According to PBEsol+SOC, a neutral vacant Al site (Va_Al) (site 2 of 2) in rhombohedral Al1 In2 N3 (space group R3, rhombohedral) (periodic cell with 24 atoms) (remark: doubtful: the moment doesn't fit the electron count, so bands are partly filled on this k-mesh) has a net spin moment of the cell of 2.863 μB, a largest spin moment on one atom of 0.496 μB and a largest orbital moment on one atom, in size of 0.002 μB.